Task: estimate the PBEsol result for an atomically thin sheet of MoZrSe4.
Answer: electron work function 5.12 eV